First-principles data

Within derived from r²SCAN and from AFQMC on cohesion (with the RPA's size correction), tetragonal Li3BN2 in #136 is found to have an AFQMC cohesive energy density of 0.4733 eV/Å³.